We ran GGA-PBE on Au3NiCs4O (Cm, #8) and found that its mass per unit volume is 5.74 g/cm³, its E_compound − E_competing phases is 129 meV atom⁻¹, its cohesive energy is 2.61 eV/atom and its DOS(EF) is 0.33 per eV per atom.
We ran GGA-PBE on Mn2Y3Li2Te8 (R-3m, #166) and found that its mass per unit volume is 4.82 g/cm³, its E_compound − E_competing phases is 178 meV atom⁻¹, its cohesive energy is 3.68 eV/atom and its DOS(EF) is 0.30 per eV per atom.
We ran r²SCAN on HgAgNa2F7 (Imma, #74) and found that its largest atomic magnetic moment is 0.81 μ_B, its magnetization is 0.00 T and its min(E_non-FM) − EFM is -93 meV per magnetic atom.
We ran r²SCAN on Be3Cu2Mg (P6/mmm, #191) and found that its mass per unit volume is 4.36 g/cm³, its E_compound − E_competing phases is 70 meV atom⁻¹, its cohesive energy is 3.55 eV/atom and its DOS(EF) is 0.26 per eV per atom.
We ran r²SCAN on SrBeF4 (I41/a) and found that its magnetic moment per atom is 0.0 Bohr magnetons per atom.
When ZnGdPO (R-3m, #166) is calculated with r²SCAN, the mass per unit volume is 6.65 g/cm³, the E_compound − E_competing phases is -67 meV atom⁻¹ and the cohesive energy is 4.98 eV/atom.
We ran r²SCAN on CuLiSe (F-43m, #216) and found that its mass per unit volume is 5.08 g/cm³, its E_compound − E_competing phases is 49 meV atom⁻¹ and its cohesive energy is 3.41 eV/atom.
When LuPbLiO4 (Cc, #9) is calculated with r²SCAN, the bulk modulus B0 is 106 GPa.
We ran r²SCAN on Fe2MnAs (Cmcm, #63) and found that its formation energy is -0.1 eV/atom.
We ran r²SCAN on Ba2NaN (P63/mmc, #194) and found that its largest atomic magnetic moment is 0.01 μ_B, its magnetization is 0.01 T and its magnitude of the spin polarisation P at the Fermi energy is 2 %.
When Mn2LiNaCl6 (Pmn21, #31) is calculated with HSE, the calculated direct band gap is 5.66 eV.
We ran r²SCAN on ScCuCs2Br6 (Fm-3m, #225) and found that its mass per unit volume is 4.57 g/cm³, its E_compound − E_competing phases is 44 meV atom⁻¹ and its cohesive energy is 3.42 eV/atom.
We ran HSE on ReCs2Cl4F2 (C2/m, #12) and found that its calculated band gap is 3.0 eV.
When Pa2BaO6 (P4/mmm, #123) is calculated with r²SCAN, the optical permittivity ε_opt is 4.23, the frequency of the lowest Γ-point optical mode is 74 1/cm and the highest Γ-point phonon frequency including LO–TO splitting is 807 1/cm.
We ran GGA-PBE on MgCs3Cl5 (I4/mcm, #140) and found that its formation energy is -2.0 eV/atom.
When MnCo2H3 (Pnma) is calculated with r²SCAN, the V/N is 7 Å^3/atom.